Relaxed structures from a DFT study of these cases, among others:
- the reaction HBr(g) → HBr(surface, split or whole) on initially bare anatase TiO2(001), after adsorbing 0.8 HBr per nm²
- the reaction HBr(g) → HBr(surface, split or whole) on initially bare anatase TiO2(001), after adsorbing 1.6 HBr per nm²
- the removal of one surface atom as H2O(g) on initially bare anatase TiO2(001), after adsorbing 1.6 HBr per nm²
- the reaction HBr(g) → HBr(surface, split or whole) on initially bare anatase TiO2(001), after adsorbing 3.1 HBr per nm²
- the removal of one surface atom as H2O(g) on initially bare anatase TiO2(001), after adsorbing 3.1 HBr per nm²
- the reaction HBr(g) → HBr(surface, split or whole) on initially bare anatase TiO2(001), after adsorbing 5.5 HBr per nm²
- the removal of one surface atom as TiBr4(g) on initially bare anatase TiO2(001), after adsorbing 5.5 HBr per nm²
- the removal of one surface atom as H2O(g) on initially bare anatase TiO2(001), after adsorbing 5.5 HBr per nm²

They can include metastable forms and reference structures, such as a clean host or a free molecule. Learned potentials proposed many of the starting structures, and made any amorphous part.

The surface at one coverage (Br9H9O72Ti36), relaxed in r2SCAN+rVV10 with the first 54 atoms held:
126
Lattice="11.3252 0 0 0 11.3252 0 0 0 28" pbc="T T F"
O 3.769 2.027 2
O 7.544 2.027 2
O 11.319 2.027 2
O 3.769 5.802 2
O 7.544 5.802 2
O 11.319 5.802 2
O 3.769 9.577 2
O 7.544 9.577 2
O 11.319 9.577 2
Ti 3.769 3.681 2.552
Ti 7.544 3.681 2.552
Ti 11.319 3.681 2.552
Ti 3.769 7.456 2.552
Ti 7.544 7.456 2.552
Ti 11.319 7.456 2.552
Ti 3.769 11.231 2.552
Ti 7.544 11.231 2.552
Ti 11.319 11.231 2.552
O 1.882 0.134 2.915
O 5.657 0.134 2.915
O 9.432 0.134 2.915
O 1.882 3.909 2.915
O 5.657 3.909 2.915
O 9.432 3.909 2.915
O 1.882 7.684 2.915
O 5.657 7.684 2.915
O 9.432 7.684 2.915
O 3.769 3.637 4.476
O 7.544 3.637 4.476
O 11.319 3.637 4.476
O 3.769 7.412 4.476
O 7.544 7.412 4.476
O 11.319 7.412 4.476
O 3.769 11.187 4.476
O 7.544 11.187 4.476
O 11.319 11.187 4.476
Ti 1.881 3.761 4.87
Ti 5.657 3.761 4.87
Ti 9.432 3.761 4.87
Ti 1.881 7.536 4.87
Ti 5.657 7.536 4.87
Ti 9.432 7.536 4.87
Ti 1.881 11.311 4.87
Ti 5.657 11.311 4.87
Ti 9.432 11.311 4.87
O 1.881 1.839 5.289
O 5.657 1.839 5.289
O 9.432 1.839 5.289
O 1.881 5.614 5.289
O 5.657 5.614 5.289
O 9.432 5.614 5.289
O 1.881 9.389 5.289
O 5.657 9.389 5.289
O 9.432 9.389 5.289
O 1.932 3.736 6.843
O 5.706 7.511 6.843
O 9.482 11.286 6.843
O 5.698 3.738 6.867
O 9.353 3.728 6.869
O 1.804 7.503 6.869
O 9.472 7.513 6.867
O 1.921 11.289 6.867
O 5.579 11.278 6.868
Ti 9.388 1.84 7.263
Ti 1.935 1.859 7.264
Ti 5.647 1.857 7.28
Ti 1.839 5.615 7.263
Ti 5.71 5.634 7.264
Ti 9.422 5.632 7.28
Ti 1.872 9.406 7.28
Ti 5.613 9.39 7.263
Ti 9.485 9.409 7.264
O 0.007 1.914 7.625
O 3.782 5.686 7.624
O 7.556 9.464 7.624
O 7.522 1.724 7.672
O 3.784 1.891 7.692
O 11.298 5.499 7.672
O 7.559 5.667 7.693
O 3.748 9.275 7.671
O 0.009 9.442 7.694
O 9.442 1.709 9.218
O 1.907 1.898 9.243
O 1.892 5.484 9.219
O 5.681 5.67 9.243
O 5.666 9.259 9.218
O 9.456 9.444 9.242
O 5.643 1.916 9.288
O 9.419 5.689 9.286
O 1.868 9.464 9.286
Ti 11.319 2.055 9.513
Ti 3.769 5.83 9.514
Ti 7.543 9.605 9.513
Ti 3.78 1.584 9.686
Ti 7.535 1.759 9.667
O 7.652 3.657 9.668
Ti 7.555 5.359 9.686
Ti 11.311 5.534 9.667
O 0.105 7.432 9.669
Ti 0.005 9.134 9.686
Ti 3.76 9.309 9.666
O 3.878 11.209 9.669
O 11.244 3.7 10.057
O 3.696 7.476 10.055
O 7.467 11.251 10.055
Br 0.102 0.255 11.186
Br 3.876 4.045 11.2
Br 7.653 7.811 11.191
O 3.449 1.286 11.719
O 7.23 5.051 11.718
O 10.999 8.825 11.718
H 3.433 0.34 12.001
H 7.215 4.106 12
H 10.983 7.879 11.999
Br 7.522 1.976 12.223
Br 11.295 5.753 12.224
Br 3.746 9.537 12.22
H 2.907 1.813 12.337
H 6.706 5.582 12.348
H 10.465 9.353 12.342
H 8.482 0.1 13.142
H 0.896 3.854 13.127
H 4.739 7.667 13.159
Br 1.346 2.711 13.902
Br 8.95 10.294 13.924
Br 5.225 6.554 13.952

The surface at one coverage (Br9H9O72Ti36), relaxed in r2SCAN+rVV10 with the first 54 atoms held:
126
Lattice="11.3252 0 0 0 11.3252 0 0 0 28" pbc="T T F"
O 3.769 2.027 2
O 7.544 2.027 2
O 11.319 2.027 2
O 3.769 5.802 2
O 7.544 5.802 2
O 11.319 5.802 2
O 3.769 9.577 2
O 7.544 9.577 2
O 11.319 9.577 2
Ti 3.769 3.681 2.552
Ti 7.544 3.681 2.552
Ti 11.319 3.681 2.552
Ti 3.769 7.456 2.552
Ti 7.544 7.456 2.552
Ti 11.319 7.456 2.552
Ti 3.769 11.231 2.552
Ti 7.544 11.231 2.552
Ti 11.319 11.231 2.552
O 1.882 0.134 2.915
O 5.657 0.134 2.915
O 9.432 0.134 2.915
O 1.882 3.909 2.915
O 5.657 3.909 2.915
O 9.432 3.909 2.915
O 1.882 7.684 2.915
O 5.657 7.684 2.915
O 9.432 7.684 2.915
O 3.769 3.637 4.476
O 7.544 3.637 4.476
O 11.319 3.637 4.476
O 3.769 7.412 4.476
O 7.544 7.412 4.476
O 11.319 7.412 4.476
O 3.769 11.187 4.476
O 7.544 11.187 4.476
O 11.319 11.187 4.476
Ti 1.881 3.761 4.87
Ti 5.657 3.761 4.87
Ti 9.432 3.761 4.87
Ti 1.881 7.536 4.87
Ti 5.657 7.536 4.87
Ti 9.432 7.536 4.87
Ti 1.881 11.311 4.87
Ti 5.657 11.311 4.87
Ti 9.432 11.311 4.87
O 1.881 1.839 5.289
O 5.657 1.839 5.289
O 9.432 1.839 5.289
O 1.881 5.614 5.289
O 5.657 5.614 5.289
O 9.432 5.614 5.289
O 1.881 9.389 5.289
O 5.657 9.389 5.289
O 9.432 9.389 5.289
O 5.707 3.733 6.843
O 1.933 7.508 6.842
O 9.482 11.283 6.843
O 1.803 3.741 6.869
O 9.473 3.73 6.867
O 5.698 7.505 6.867
O 9.352 7.516 6.869
O 1.922 11.28 6.867
O 5.577 11.291 6.868
Ti 1.872 1.838 7.28
Ti 9.485 1.836 7.264
Ti 5.613 1.855 7.263
Ti 1.839 5.63 7.263
Ti 5.71 5.611 7.265
Ti 9.422 5.613 7.28
Ti 1.935 9.386 7.264
Ti 5.646 9.388 7.28
Ti 9.388 9.405 7.263
O 7.556 1.778 7.623
O 3.782 5.555 7.625
O 0.006 9.328 7.624
O 0.009 1.8 7.694
O 3.748 1.968 7.67
O 7.559 5.575 7.695
O 11.298 5.744 7.671
O 3.784 9.351 7.694
O 7.522 9.519 7.671
O 9.455 1.803 9.241
O 5.667 1.987 9.218
O 5.681 5.578 9.243
O 1.892 5.764 9.218
O 1.905 9.35 9.243
O 9.441 9.537 9.218
O 1.869 1.782 9.286
O 9.42 5.557 9.287
O 5.643 9.331 9.287
Ti 7.543 1.64 9.512
Ti 3.769 5.416 9.514
Ti 11.318 9.189 9.512
O 3.878 0.037 9.668
Ti 3.76 1.937 9.666
Ti 0.004 2.111 9.686
O 0.103 3.813 9.668
Ti 11.312 5.712 9.667
Ti 7.555 5.886 9.687
O 7.653 7.588 9.668
Ti 7.535 9.486 9.667
Ti 3.779 9.661 9.687
O 3.695 3.771 10.055
O 11.243 7.545 10.058
O 7.47 11.32 10.055
Br 7.651 3.435 11.19
Br 3.876 7.206 11.198
Br 0.1 10.989 11.185
O 10.998 2.418 11.717
O 7.23 6.193 11.719
O 3.446 9.967 11.718
H 10.983 3.364 11.999
H 7.213 7.139 12
H 3.431 10.913 11.998
Br 3.745 1.716 12.221
Br 11.304 5.489 12.222
Br 7.516 9.267 12.222
H 10.464 1.89 12.341
H 6.704 5.662 12.347
H 2.903 9.441 12.337
H 4.719 3.599 13.148
H 0.924 7.369 13.142
H 8.484 11.147 13.145
Br 8.953 0.95 13.929
Br 5.203 4.715 13.94
Br 1.376 8.511 13.917

The surface at one coverage (Br14H14O72Ti36), relaxed in r2SCAN+rVV10 with the first 54 atoms held:
136
Lattice="11.3252 0 0 0 11.3252 0 0 0 28" pbc="T T F"
O 3.769 2.027 2
O 7.544 2.027 2
O 11.319 2.027 2
O 3.769 5.802 2
O 7.544 5.802 2
O 11.319 5.802 2
O 3.769 9.577 2
O 7.544 9.577 2
O 11.319 9.577 2
Ti 3.769 3.681 2.552
Ti 7.544 3.681 2.552
Ti 11.319 3.681 2.552
Ti 3.769 7.456 2.552
Ti 7.544 7.456 2.552
Ti 11.319 7.456 2.552
Ti 3.769 11.231 2.552
Ti 7.544 11.231 2.552
Ti 11.319 11.231 2.552
O 1.882 0.134 2.915
O 5.657 0.134 2.915
O 9.432 0.134 2.915
O 1.882 3.909 2.915
O 5.657 3.909 2.915
O 9.432 3.909 2.915
O 1.882 7.684 2.915
O 5.657 7.684 2.915
O 9.432 7.684 2.915
O 3.769 3.637 4.476
O 7.544 3.637 4.476
O 11.319 3.637 4.476
O 3.769 7.412 4.476
O 7.544 7.412 4.476
O 11.319 7.412 4.476
O 3.769 11.187 4.476
O 7.544 11.187 4.476
O 11.319 11.187 4.476
Ti 1.881 3.761 4.87
Ti 5.657 3.761 4.87
Ti 9.432 3.761 4.87
Ti 1.881 7.536 4.87
Ti 5.657 7.536 4.87
Ti 9.432 7.536 4.87
Ti 1.881 11.311 4.87
Ti 5.657 11.311 4.87
Ti 9.432 11.311 4.87
O 1.881 1.839 5.289
O 5.657 1.839 5.289
O 9.432 1.839 5.289
O 1.881 5.614 5.289
O 5.657 5.614 5.289
O 9.432 5.614 5.289
O 1.881 9.389 5.289
O 5.657 9.389 5.289
O 9.432 9.389 5.289
O 9.544 11.249 6.839
O 1.938 11.287 6.85
O 5.547 11.273 6.843
O 1.859 3.741 6.854
O 5.667 3.742 6.877
O 9.424 3.735 6.873
O 1.823 7.509 6.854
O 5.682 7.524 6.859
O 9.548 7.54 6.889
Ti 9.284 1.834 7.241
Ti 2.091 9.4 7.235
Ti 5.707 1.833 7.28
Ti 1.91 1.856 7.262
Ti 1.853 5.632 7.278
Ti 5.698 5.627 7.259
Ti 9.446 5.612 7.28
Ti 5.555 9.404 7.292
Ti 9.254 9.408 7.277
O 7.504 1.781 7.443
O 11.314 1.843 7.67
O 3.765 5.634 7.655
O 11.313 5.604 7.731
O 7.574 5.711 7.651
O 3.783 9.297 7.708
O 7.551 9.442 7.723
O 3.746 1.956 7.783
O 0.867 9.449 8.61
O 9.599 9.546 9.139
O 9.411 1.536 9.164
O 1.853 1.801 9.234
O 5.69 5.674 9.208
O 5.836 9.623 9.233
O 5.566 1.584 9.264
O 1.88 5.509 9.254
O 9.408 5.529 9.276
Ti 11.295 1.835 9.521
Ti 3.792 5.4 9.556
Ti 7.566 5.962 9.637
H 8.753 1.024 9.694
Ti 3.666 1.934 9.733
Ti 11.304 5.378 9.697
H 6.258 1.154 9.796
Ti 7.704 9.51 9.823
H 5.086 9.854 9.826
O 11.23 3.585 9.904
O 7.668 7.661 9.988
O 3.923 3.723 10.085
Ti 11.298 9.375 10.14
O 11.234 7.416 10.227
O 0.075 0.079 10.481
O 7.714 11.305 10.476
Br 3.438 10.94 10.639
H 0.077 7.253 11.178
Br 3.732 7.078 11.272
H 0.216 0.205 11.436
O 2.734 2.265 11.715
Br 7.388 4.915 11.788
O 1.018 9.213 11.767
Br 9.373 9.35 12.068
H 2.97 3.062 12.221
Br 6.196 9.425 12.246
Ti 7.727 0.205 12.323
Br 9.486 1.928 12.278
Br 0.317 5.316 12.296
H 2.613 1.543 12.351
Br 5.851 1.684 12.572
H 3.87 5.588 13.066
Ti 1.289 9.413 13.482
H 9.924 4.914 13.74
Br 0.991 0.409 13.923
H 6.968 8.014 13.896
Br 3.858 4.534 14.058
H 7.008 3.223 14.235
Br 3.419 8.879 14.29
O 9.375 4.936 14.562
H 8.871 5.783 14.566
H 8.629 4.096 14.652
Br 8.064 11.201 14.762
O 7.692 3.232 14.926
Br 11.159 8.2 14.872
H 7.986 2.3 14.986
Br 7.161 7.251 15.118
